DFT results

BEEF-vdW predicts that La$_2$AlTe (Cmcm, No. 63) (cell parameters taken from La$_2$InTe) has a density of states N(E) averaged over approximately E$_F$ ± 0.2 eV of 0.911 states/eV per atom.
DFT (PBEsol) gives corundum-type vanadium sesquioxide (R$\bar{3}$c, No. 167) (+2.4% [0001] uniaxial strain, lateral dimensions fixed) a density of states N(E) averaged over approximately E$_F$ ± 0.2 eV of 0.304 states/eV per atom and a largest local spin magnetic moment μ$_{spin}$ of 0.886 μ_B. Measurements on unstrained V2O3 (R-3c) find an ordered moment of 1.2 μB (for V).
OFR2 predicts that LuPd2Ge2 (I4/mmm) has a density of states N(E) averaged over approximately E$_F$ ± 0.2 eV of 0.505 states/eV per atom.
DFT (LDA) predicts that AuAg$_4$ (I4/m, No. 87) has a density of states N(E) averaged over approximately E$_F$ ± 0.2 eV of 0.257 states/eV per atom.
DFT (PBEsol) gives W$_2$B$_3$ (Imm2, No. 44) a density of states N(E) averaged over approximately E$_F$ ± 0.2 eV of 0.262 states/eV per atom, an arithmetic mean of the Voigt and Reuss shear moduli of 239.5 GPa, a Hill Young's modulus E$_H$ of 582.8 GPa, a directionally averaged bare plasma frequency of 5.562 eV, a direction-averaged ρλ of 10.76 10⁻¹⁶ Ω m² and a ν$_H$ of 0.217.
DFT (PBEsol) gives MoV5 (Cmmm) a density of states N(E) averaged over approximately E$_F$ ± 0.2 eV of 1.409 states/eV per atom, a directionally averaged bare plasma frequency of 6.537 eV and a direction-averaged ρλ of 5.063 10⁻¹⁶ Ω m².
DFT (r2SCAN) gives SrMgIn2Zn2 (P-3m1) a density of states N(E) averaged over approximately E$_F$ ± 0.2 eV of 0.357 states/eV per atom, a directionally averaged bare plasma frequency of 4.857 eV, an ab-plane unscreened plasma frequency of 5.061 eV, a Drude plasma frequency for light polarized along c of 4.421 eV, a direction-averaged ρλ of 18.06 10⁻¹⁶ Ω m² and an in-plane ρλ product of 16.62 10⁻¹⁶ Ω m².
hybrid DFT (HSE06) predicts that Ta$_2$Si$_3$C$_5$ (P3m1, No. 156) (uniaxial [0001] strain of -0.75%) has a density of states N(E) averaged over approximately E$_F$ ± 0.2 eV of 0.237 states/eV per atom, a strain-induced change in total energy of 0.760 meV atom⁻¹ and a uniaxial stress σ (positive in tension) of -2.795 GPa.
DFT (PBEsol) predicts that SrScRu$_2$Ge$_2$ (P4mm, No. 99) has a density of states N(E) averaged over approximately E$_F$ ± 0.2 eV of 0.591 states/eV per atom, an arithmetic mean of the Voigt and Reuss shear moduli of 35.40 GPa, a Hill Young's modulus E$_H$ of 89.80 GPa, an elastic stiffness c11 of 161.7 GPa, an elastic stiffness c12 of 50.67 GPa and an elastic stiffness c13 of 41.79 GPa.
r²SCAN+D3(BJ)-ATM gives Rb2BaPtO4 (I-4m2) (on the lattice of K2BaPtO4) a density of states N(E) averaged over approximately E$_F$ ± 0.2 eV of 1.207 states/eV per atom.
DFT (PBEsol) gives TiNi$_2$As$_2$ (P$\bar{3}$m1, No. 164) a density of states N(E) averaged over approximately E$_F$ ± 0.2 eV of 0.899 states/eV per atom, a directionally averaged bare plasma frequency of 4.884 eV, an ab-plane unscreened plasma frequency of 4.753 eV, a Drude plasma frequency for light polarized along c of 5.135 eV, a direction-averaged ρλ of 8.087 10⁻¹⁶ Ω m² and an in-plane ρλ product of 8.409 10⁻¹⁶ Ω m².
DFT (LDA) predicts that MoAu (Cmme, No. 67) (cell parameters taken from NbAu) (remark: doubtful) has a density of states N(E) averaged over approximately E$_F$ ± 0.2 eV of 0.851 states/eV per atom.